Calculated properties

DFT-r2SCAN run on NbPt6Sn in P4/mmm finished: calculated energy gap = 0.00 eV
GW (G0W0@r2SCAN) run on VTaO4 in #12 finished: calculated energy gap = 2.21 eV
DFT-HSE06 run on LaCaTe2 in #194 finished: calculated energy gap = 0.00 eV
DFT-HSE06 run on TlMnFeCl6 in P312 finished: calculated energy gap = 2.01 eV